Calculated properties

Compound; Space group; Theory; Bulk modulus K [GPa]
Sr4N2IBr; #166; r2SCAN+rVV10; 50